Crystal, experiment, Method, Electron effective mass m* [m0]
tellurium-I, electron mass = 0.08 m_e (density-of-states), r²SCAN, 0.10